Calculated properties

DFT (LDA) gives the monoclinic polymorph of ZrO2 (space group P21/c) (clamped to the polar phase's (111) plane at +2% biaxial strain, in its own lowest orientation) (remark: not checked against measurements) a calculated band gap of 3.9 eV.

r2SCAN+rVV10 predicts that a bilayer heterostructure of H-WSTe atop WSe2 (stacking sequence AbA CaC, S-W-Te with S at the interface) (sites lettered from the bottom, anions in capitals, strained to a common lattice) (remark: not checked against measurements) has a calculated band gap of 0.7 eV.

HSE06 on r2SCAN+rVV10 geometries predicts that monoclinic (P21/c) ZrO2 with Ge on 12.5% of the cation sites, the dopants successively filling adjacent cation planes perpendicular to the polar phase's b axis (stress-free, Zr28Ge4O64 cell) (remark: not checked against measurements; the monoclinic phase is strongly distorted) has a calculated band gap (counting any defect levels) of 5.4 eV.

HSE06 on r2SCAN+rVV10 geometries predicts that polar orthorhombic (Pca21) ZrO2 with Gd on 6.25% of the cation sites and compensating vacancies on 1.56% of the O sites ((001) film at -2% biaxial strain, one quasi-random Zr30Gd2O63 cell, uniform polarization reversal through the tetragonal structure) (remark: 4f levels left out) has a calculated band gap (at the transition state) of 5.3 eV.

HSE06 on r2SCAN+rVV10 geometries predicts that wurtzite-structure GaN with 8.33% of its cation sites occupied by Gd ((0001) film at +3% biaxial strain, one quasi-random Ga44Gd4N48 cell, lowest unconstrained path found for polarization reversal in 48 formula units) (remark: 4f levels left out) has a calculated band gap (at the transition state) of 2.6 eV.

HSE06 on r2SCAN+rVV10 geometries gives sphalerite-type Al0.67Sc0.33N with Si occupying 6.25% of the cation sublattice and compensating vacancies occupying 2.08% of it (stress-free, one quasi-random Al28Sc16Si3N48 cell) (remark: this method missed its lab check) a calculated band gap (counting any defect levels) of 2.9 eV.

DD-PBE0 on r2SCAN+rVV10 geometries gives perovskite SrTiO3 with 1 Hf for Ti in 4 formula units ((001) film clamped to the lattice of LaNiO3, space group P4) (remark: not checked against measurements; for one orientation of the dopants) a calculated band gap of 3.9 eV.

r2SCAN+rVV10 gives AbA/BcB/CaC-stacked 3-layer WS2 (sites lettered from the bottom, anions in capitals) (remark: not checked against measurements) a calculated band gap of 1.4 eV.

HSE06 on r2SCAN+rVV10 geometries gives a 5-layer stack of WSe2 in AbA CaC AbA BcB CbC stacking (sites lettered from the bottom, anions in capitals) (remark: not checked against measurements) a calculated band gap of 1.6 eV.

HSE06 on r2SCAN+rVV10 geometries gives tetragonal ZrO2:Ti (P42/nmc, Ti at 6.25% of cations) (clamped to the polar phase's (111) plane at +1% biaxial strain, in its own lowest orientation, one quasi-random Zr30Ti2O64 cell) (remark: not checked against measurements) a calculated band gap (counting any defect levels) of 5.1 eV.

HSE06 on r2SCAN+rVV10 geometries gives Al-substituted polar orthorhombic Hf0.5Zr0.5O2 with Al on 6.25% of cation sites, having compensating vacancies on 1.56% and uncompensated vacancies on 3.12% of its O sites (stress-free, one quasi-random Hf15Zr15Al2O61 cell, lowest unconstrained path found for polarization reversal in 32 formula units) (remark: the saddle is unconfirmed) a calculated band gap (at the transition state) of 1.9 eV.

HSE06 on r2SCAN+rVV10 geometries predicts that ZrO2:(Gd,F) in the polar Pca2₁ phase, 3.12% cation-site Gd and 1.56% anion-site F (stress-free, one quasi-random Zr31GdO63F cell, lowest unconstrained path found for polarization reversal in 32 formula units) (remark: 4f levels left out) has a calculated band gap (at the transition state) of 5.8 eV.